Calculated properties

Au4Sn3GeAs4 in P1 was studied in SevenNet-l3i5 (machine-learned potential), where its Hill-averaged shear modulus G$_H$ equals 12.51 GPa, its E$_{Hill}$ equals 34.25 GPa, its maximum zone-centre vibrational frequency of the computational cell equals 236.9 cm^-1, its AuSnAs–AuGeAs mixing energy (C2 endmembers as reference) equals 2.893 meV atom⁻¹, its Poisson's ratio from the Hill-averaged bulk and shear moduli equals 0.369 and its polycrystalline P-wave velocity equals 2.729 km s⁻¹.

Ti2Zr4N3 in Cm was studied in LDA, where its DOS near E$_F$ (about ±0.2 eV) equals 0.675 states/eV per atom.

Within GAM, GaHBr in Immm (remark: without LO-TO splitting) is found to have a highest optical phonon frequency at Γ of 4386 cm^-1.

Within HSE, WNb6Pd in I4/mmm is found to have a V/N of 17.2 Å³ per atom.

Ba$_2$NiCu in R3m was studied in HSE (remark: doubtful: it includes the strain energy of another functional's geometry), where its enthalpy of formation equals -0.02 eV/atom.

Mg$_2$PdO$_4$ in Cmmm was studied in WC, where its lowest ω$_{opt}$(Γ) (< 0 if imaginary) equals 163.7 cm^-1.

CaMnCr$_4$Se$_8$ in F$\bar{4}$3m was studied in r²SCAN, where its lowest ω$_{opt}$(Γ) (< 0 if imaginary) equals 81.93 cm^-1.

MgBeHg$_2$S$_4$ in I$\bar{4}$2m was studied in r²SCAN, where its conduction-band effective mass equals 0.18 mₑ.

Within GGA-PBEsol, Mg$_2$SnSe$_4$ in I$\bar{4}$2m is found to have a hole conductivity effective mass (directional harmonic mean) of 0.530 mₑ, a Hill-averaged shear modulus G$_H$ of 10.77 GPa, an E$_{Hill}$ of 28.17 GPa, an elastic stiffness coefficient c$_{11}$ of 32.58 GPa and an elastic stiffness coefficient c$_{12}$ of 15.02 GPa.

MgZn4SSe4 in R3m (at 1.5 GPa) was studied in GGA-PBEsol, where its ε$_s$ equals 9.3.

trigonal LaZrBiO6 in P312, no. 149 (on the lattice of LaZrSbO6) was studied in r2SCAN+D3(BJ)-ATM (remark: without LO-TO splitting), where its highest optical phonon frequency at Γ equals 663 cm^-1.

rhombohedral Bi in R-3m (-1.5% uniaxial strain along [1-100]) was studied in PET-OMat-S (machine-learned potential) (remark: without LO-TO splitting), where its highest optical phonon frequency at Γ equals 96 cm^-1. In experiments on unstrained Bi (rhombohedral, R-3m), the highest zone-centre phonon is 90 cm⁻¹ (single crystal, 300 K, Raman scattering).

MnCo$_2$Pd in P4mm (pressurized to 6 GPa) was studied in r²SCAN, where its DOS near E$_F$ (about ±0.2 eV) equals 0.613 states/eV per atom, its ⟨v$_F$⟩ equals 3.407 10⁵ m/s, its spin polarisation near the Fermi level equals -55.32 % and its maximum local spin moment equals 3.767 Bohr magnetons.

Nb$_2$O$_2$IBr$_3$ in P1 (+2% uniaxial deformation along [010]) was studied in CHGNet 0.3.0+D3(BJ) (machine-learned potential) (remark: without LO-TO splitting), where its highest optical phonon frequency at Γ equals 425 cm^-1.

TaNi in P4/nmm (+0.75% isotropic strain within the (001) plane) was studied in r²SCAN, where its V/N equals 14.4 Å³ per atom.

Ba2Sr2AsSbCl2 in P2/m was studied in GGA-PBEsol, where its enthalpy of formation equals -1.64 eV/atom.

Ti3Te2Se in R32 was studied in r²SCAN, where its crystallographic density D$_x$ equals 6.640 g/cm3, its mean NN distance equals 2.712 Å, its cell parameter a equals 6.227 Å, its lattice parameter c equals 10.68 Å and its Ti-site bond length averaged over the 6 nearest neighbours equals 2.735 Å.

Within r²SCAN, NaLiIn$_2$O$_4$ in I$\bar{4}$ is found to have a crystallographic density D$_x$ of 4.689 g/cm3, a mean NN distance of 2.077 Å, a cell parameter a of 4.865 Å, a mean interatomic distance between sodium and its 4 nearest neighbouring atoms of 2.247 Å and a mean interatomic distance between lithium and its 4 nearest neighbouring atoms of 2.047 Å.

Ba$_4$O$_3$ in P$\bar{4}$3m (+3.6% isotropic strain within the (111) plane) was studied in r²SCAN, where its V/N equals 32.8 Å³ per atom.

Na$_2$YBiO$_4$ in P2/m was studied in SevenNet-l3i5 (machine-learned potential), where its Hill-averaged shear modulus G$_H$ equals 40.01 GPa, its E$_{Hill}$ equals 101.7 GPa, its Poisson's ratio from the Hill-averaged bulk and shear moduli equals 0.271, its polycrystalline P-wave velocity equals 4.733 km s⁻¹, its polycrystalline transverse sound velocity equals 2.652 km s⁻¹ and its Debye temperature from elastic constants equals 357.3 K.

Within LDA, Sr$_2$Pd$_2$Au$_2$SiGe$_3$ in C2 is found to have an enthalpy of formation of -0.66 eV/atom.

Ta$_3$VN$_2$ in P3m1 was studied in optPBE-vdW, where its DOS near E$_F$ (about ±0.2 eV) equals 0.525 states/eV per atom.

TiPdNiIn in F$\bar{4}$3m was studied in r2SCAN+rVV10, where its DOS near E$_F$ (about ±0.2 eV) equals 0.807 states/eV per atom and its ⟨v$_F$⟩ equals 3.248 10⁵ m/s.

CdSb$_2$ in I4$_1$22 (-1.5% isotropic strain within the (110) plane) was studied in optB86b-vdW, where its DOS near E$_F$ (about ±0.2 eV) equals 0.106 states/eV per atom.

CsK$_2$I$_3$ in P$\bar{3}$m1 was studied in PET-MAD-S 1.6+D3(BJ) (machine-learned potential), where its lowest ω$_{opt}$(Γ) (< 0 if imaginary) equals 41.86 cm^-1.

Cd$_3$PbSe$_4$ in R3m was studied in r²SCAN, where its calculated minimum direct band gap equals 1.458 eV.

Within PET-OMat-S (machine-learned potential), Li$_5$PS in P4/mmm is found to have a bulk modulus B of 40 GPa.

Within GGA-PBEsol, ZnCdSe2 in Cm (at 1 GPa) (remark: doubtful) is found to have an ε$_s$ of 10.8.

WRuRhPt in Pmmm was studied in PET-OMat-S (machine-learned potential), where its bulk modulus B equals 286 GPa.

Within SOGGA, ordered CdS$_{0.2}$Se$_{0.8}$ in I$\bar{4}$m2 is found to have a conduction-band effective mass of 0.06 mₑ.

Ti3Co2Cu3 in P-62m was studied in PET-OMat-S (machine-learned potential), where its enthalpy of formation equals -0.21 eV/atom.

PtNi$_2$Si in I4/mcm was studied in MACE-MPA-0 (machine-learned potential), where its elastic stiffness coefficient c$_{44}$ equals 79.78 GPa, its Poisson's ratio from the Hill-averaged bulk and shear moduli equals 0.330, its polycrystalline P-wave velocity equals 5.165 km s⁻¹, its polycrystalline transverse sound velocity equals 2.600 km s⁻¹ and its Debye temperature from elastic constants equals 376.8 K.